Relaxed structures from a DFT study of the gas-phase protolysis Ni(CH2CHCH2)2 + CH3C(O)OH → Ni(CH2CHCH2)(CH3C(O)O) + CH3CHCH2

They can include metastable forms and fragments. Learned potentials proposed many of the starting structures.

A free molecule (5 C, 8 H, 1 Ni and 2 O atoms, singlet), relaxed in ωB97X-D3(BJ):
16
pbc="F F F"
Ni -0.359 -0.293 0.215
C -0.796 -2.179 0.619
H -0.679 -2.946 -0.151
H -0.21 -2.33 1.535
C -1.954 -1.377 0.643
H -2.688 -1.464 -0.166
C -1.919 -0.207 1.428
H -1.417 -0.212 2.404
H -2.681 0.565 1.288
C 2.283 1.879 -1.409
H 2.385 2.837 -0.883
H 3.245 1.354 -1.464
H 1.94 2.08 -2.436
C 1.256 1.016 -0.731
O 0.29 1.528 -0.08
O 1.305 -0.253 -0.812
